Simulation summary

With revPBE+D3(BJ), we obtain for Cd8Zn4SeS7Te4 (P1) (remark: doubtful: it includes the strain energy of another functional's geometry) a formation energy referenced to the Cm phases of Cd2ZnSe2Te and Cd2ZnS2Te of -3.351 meV/atom.